{"compound": "PoTeSe4", "space_group": "C2", "method": "DFT-r2SCAN", "remark": "doubtful: it includes the strain energy of another functional's geometry", "energy relative to the composition-weighted average of TeSe2 and PoSe2 in their C2 forms [meV/atom]": 6.871}